Simulation summary

the gas-phase dissociative electron attachment e⁻ + GeCl3(OEt) → GeCl3 + OEt⁻ by B2GP-PLYP-D3(BJ)//ωB97X-D3(BJ) (remark: not checked against measurements) => thermochemical threshold energy at 0 K 2.12 eV
loss of Br⁻ from VOBr2 on gas-phase electron attachment to leave neutral VOBr by PBE0-D3(BJ)//ωB97X-D3(BJ) (remark: not checked against measurements) => thermochemical threshold energy at 0 K 0.09 eV